Simulation summary

| crystal | space group | functional | remark | formation energy [eV/atom] | lab value |
|---|---|---|---|---|---|
| Ca<sub>2</sub>SO | P4/mmm | PBE | doubtful: it includes the strain energy of another functional's geometry | -2.3 | - |
| LiGaVS4 | Imma | SevenNet-l3i5 (machine-learned potential) | - | -0.8 | - |
| ordered GaTe<sub>0.25</sub>Se<sub>0.75</sub> | P3m1 | PBE | doubtful: it includes the strain energy of another functional's geometry | -0.5 | - |
| LaBiAl<sub>2</sub>O<sub>6</sub> | P-3m1 | SCAN | doubtful: it includes the strain energy of another functional's geometry | -2.7 | - |
| Cr<sub>2</sub>OSI<sub>2</sub> | Pmm2 | TPSS | doubtful: it includes the strain energy of another functional's geometry | -0.8 | - |
| Mn<sub>2</sub>GaB | Pmn2<sub>1</sub> | PBEsol | - | -0.1 | - |
| cubic perovskite yttrium orthoaluminate | - | r2SCAN | - | -3.5 | YAlO3 (perovskite, Pnma): formation enthalpy -1813.4 kJ/mol (298 K) |
| LuFe2B2 | I4/mmm | PET-OMat-S (machine-learned potential) | - | -0.5 | - |
| GaBC | P-6m2 | PET-OMat-S (machine-learned potential) | - | 0.2 | - |
| Sr<sub>2</sub>ZrSnO<sub>6</sub> | P4/mmm | PW91 | - | -2.8 | - |
| KAg<sub>2</sub>Cl<sub>3</sub> | Immm | PBEsol | - | -0.9 | - |
| InPN2 | P3m1 | PBEsol | - | 0.2 | - |
| MgZn<sub>5</sub>O<sub>6</sub> | R3 | optB88-vdW | - | -1.9 | - |
| SrMgZnN<sub>2</sub> | P2/c | PBEsol | doubtful: it includes the strain energy of another functional's geometry | -0.6 | - |
| In<sub>3</sub>B<sub>2</sub>P<sub>2</sub>As<sub>3</sub> | R3m | rSCAN | doubtful: it includes the strain energy of another functional's geometry | 0.0 | - |
| ZrIr4Hg | F-43m | LDA | - | -0.2 | - |